DFT results

Compound & Space group & Theory & E_f [eV/atom] \\
\hline
WTi2CoN5 & Cm, #8 & r²SCAN & -0.97 \\
Sn2Nb2O5 & P-1 & r2SCAN+rVV10 & -2.21 \\
HfRhAg2O5 & P1, #1 & r²SCAN & -1.56 \\
Fe3H & I4/mmm & r²SCAN & 0.04 \\
SnInV4Nb2 & Pmmn, #59 & r²SCAN & -0.15 \\
ScPb2SbO6 & R3, #146 & r²SCAN & -2.06 \\
Co2Al2S5 & P-3m1 & r2SCAN+rVV10 & -0.83 \\
VMn2Te5 & P-1, #2 & r2SCAN+rVV10 & -0.48 \\
Mn2NbTiGe2 & P-62m, #189 & r²SCAN & -0.51 \\
Sc7Si3 & P63mc, #186 & r²SCAN & -0.59 \\
VCu3O3 & P63/mmc, #194 & r2SCAN+U & -1.10 \\
HfWO4 & P21 & r2SCAN+U & -2.91 \\